Within DD-RSH-CAM, Ta on Ga's site in zinc-blende GaSb (F-43m) (remark: a charge may not be stable; a further charge may be stable) is found to have a highest stable defect charge state of 0.00 e and a lowest stable charge state of -4 e.

A Zn atom (bonded to 4 O; 3.18 Å from the defect) at an O vacancy (charge +2; the missing O was bonded to 2 In and 2 Zn; nearest metals In at 2.0 Å, Zn at 2.4 Å, In at 2.5 Å, Zn at 3.2 Å and Zn at 3.3 Å) in a-In–Ga–Zn–O with cation ratio In:Ga:Zn = 1:1:2 was studied in r²SCAN (remark: not checked against measurements; a learned potential made the glass; includes a lasting rearrangement of the glass; without the cell's charged background, about 0.2 eV higher per unit of positive charge; with the core hole its sign may differ), where its initial-state contribution to the Zn 1s binding energy shift from the average over Zn atoms in the defect-free film equals -0.24 eV and its Zn 1s binding energy shift without final-state effects, relative to the same atom in the absence of the defect equals -0.16 eV.

Within r²SCAN on HSE06 geometries, a substitutional chlorine impurity at the oxygen site (Cl_O) in monoclinic ZrO₂ (charge +2, spin 1/2, on the O site with 3 Zr at a mean 2.09 Å, about C1 symmetry, nucleus: O with 3 Zr at 2.15 to 2.33 Å and 1 Cl at 2.40 Å, with the most spin) (remark: this charge is never the stable one) is found to have a CQ(¹⁷O) of -11.0 MHz and a N↑ − N↓ in the atom's Voronoi cell of 0.656 electrons.

Within LAK + Landauer transport, an hcp Ru(0001)–Cl–Ru(0001) junction with 12.3 Cl atoms per nm² (lower layer first, close-packed rows parallel) (remark: the same calculation in r2SCAN missed its lab check on sharp joins of pure metals; an idealized interface; tunneling, so only an order of magnitude) is found to have a Sharvin-corrected specific resistance of 262 fΩ m², a mean electron reflectivity of 99.8 % and a Landauer conductance per unit area of 0.003814 ×10¹⁵ S/m².